With LDA, we obtain for NiMoN₂ (space group P6₃/mmc) (compare: mixture) a DFT-LDA atomic volume of 8.85 Å^3/atom, an E_form calculated within the LDA of -0.473 eV/atom and a maximum atomic moment m_max within the LDA of 0.00 μ_B.